First-principles data

Compound, Case, Theory, Result
OH-terminated β-Ga2O3(010) with 5.8 terminal OH/nm² plus 5.8 bridging OH/nm², "reaction O-Sn(tBu)(NMe2)2* + H2O → O-Sn(tBu)(NMe2)(OH)* + HNMe2 (co-reactant's ligand exchange; following O-H* + Sn(tBu)(NMe2)3 → O-Sn(tBu)(NMe2)2* + HNMe2; the grafted Sn is bonded to one O and one OH of the surface), 1.37 nm² cell", r2SCAN+rVV10, Sn-O bond length of the newly formed bond in the product 2.01 Å; H-O bond length of the newly formed bond in the product 0.97 Å
(101) face of α-cristobalite (SiO2) bearing 4.9 single silanols (≡Si–OH) per square nanometre, "reaction O-SnMe3* + H2O → O-SnMe2(OH)* + CH4 (co-reactant's ligand exchange; following O-H* + SnMe4 → O-SnMe3* + CH4; the grafted Sn is bonded to one O of the surface), 1.63 nm² cell", r2SCAN+rVV10, length of the newly formed Sn–O bond in the product 2.00 Å